formula  symmetry  system  observed  theory  remark  index of refraction  birefringence
α-Bi2Mo3O12  -  -  -  r2SCAN+D3  D3 may have made this false; of the electrons alone, at long wavelengths  2.27  0.151
alpha-SnSe  Pnma  -  refractive index = 3.8 (at 589 nm)  revPBE+D3  of the electrons alone, at long wavelengths  4.98  0.834
tetragonal PbO  P4/nmm, #129  -  refractive index = 2.61 (litharge), size of the birefringence = 0.13 (litharge, at 671 nm, ordinary minus extraordinary index, Li light)  LDA  of the electrons alone, at long wavelengths  2.61  0.124
orthorhombic CaTa2O6  Pnma, #62  at the r2SCAN+D4 geometry  -  r2SCAN  of the electrons alone, at long wavelengths  2.14  0.181
rutile SnO2  -  geometry optimized with r2SCAN  refractive index = 1.996 (tetragonal, at 589 nm), size of the birefringence = 0.1 (cassiterite, single crystal, natural gem)  r2SCAN with independent particles and G0W0's gap, at 589 nm  -  1.94  0.0747
InSb  -  after r2SCAN+rVV10 structural relaxation  refractive index = 3.96 (below the gap)  HSE06  on the structure from r²SCAN+rVV10, of the electrons alone, at long wavelengths  3.75  0.000
orthorhombic LiMgVO4  Cmcm, #63  -  -  PBE+U  of the electrons alone, at long wavelengths  1.89  0.0225
zinc-blende BP  -  -  refractive index = 3 (at 632.8 nm, 298 K, Brewster angle)  r2SCAN  of the electrons alone, at long wavelengths  2.96  0.000
orthorhombic BaZnF4  Cmc21, #36  -  refractive index = 1.5215 (single crystal, greatest principal value, along c axis (A21am setting))  PBE  of the electrons alone, at long wavelengths  1.58  0.0396
orthorhombic YFeO3  Pnma, #62  geometry optimized with r2SCAN  size of the birefringence = 0.034 (single crystal, n_a - n_b, light along c, wavelengths 1100-1800 nm; later compensator data somewhat smaller, polarization rotation spectrum)  HSE06  on the structure from r²SCAN, of the electrons alone, at long wavelengths  2.23  0.0499
X2-Y2SiO5  C2/c, #15  geometry optimized with r2SCAN  refractive index = 1.785 (single crystal, at 633 nm, printed as n_xy)  r2SCAN with independent particles and G0W0's gap, at long wavelengths  -  1.74  0.0214
monoclinic La2Ti2O7  P21, #4  geometry optimized with r2SCAN  -  r2SCAN with independent particles and HSE06's gap, at long wavelengths  -  2.18  0.0546
InP  -  after r2SCAN+rVV10 structural relaxation  refractive index = 3.37  HSE06  on the structure from r²SCAN+rVV10, of the electrons alone, at long wavelengths  3.01  0.000
BaCuB2O5  C2  -  -  revPBE  of the electrons alone, at long wavelengths  1.97  0.544
chalcopyrite ZnSnP2  I-42d  -  -  revPBE+D3  of the electrons alone, at long wavelengths  3.40  0.00195
tetragonal CuInTe2  I-42d, #122  after r2SCAN+rVV10 structural relaxation  refractive index = 3.05 (300 K, long-wavelength limit)  r2SCAN+rVV10 with independent particles and HSE06's gap  at long wavelengths  3.20  0.0836